B2GP-PLYP-D3(BJ)//ωB97X-D3(BJ) gives the dissociation of an isolated SbFBr molecule into SbBr and F⁻ upon capture of a free electron (remark: not checked against measurements) a thermodynamic threshold (T = 0 K) of 0.92 eV.